Calculated properties

1. interface of CdTe with Al₀.₀₆₂₅In₀.₉₃₇₅Sb (substrate: InSb(110)): HSE06 + spin-orbit coupling (remark: this method failed a lab check: barrier for electrons) band offset CBM(second layer) − CBM(first layer) -0.419 eV
2. Sn(100) in contact with polar orthorhombic hafnia-type HfO₂(210): r2SCAN+rVV10 separation between the metal and substrate slabs 2.20 angstrom